Calculated properties

Al(IO3)3 in P63, (11-20) surface, ending in half a plane of Al over O by r²SCAN -> specific surface energy 0.65 J/m²
Ag3 F6 Mg1 in No. 14, (010)-oriented surface, outermost layer half a plane of F, subsurface half a plane of F, Ag, F, AgMg, F, Ag, 2 F, 2 F and Ag by r²SCAN -> specific surface energy 0.54 J/m²
Sn3(P2O7)2 in P21/c, (11-1) surface, ending in O over SnO, P and SnO by r²SCAN -> specific surface energy 0.22 J/m²
face-centered cubic samarium, (100)-oriented surface, outermost layer Sm, subsurface Sm by r²SCAN -> specific surface energy 0.92 J/m²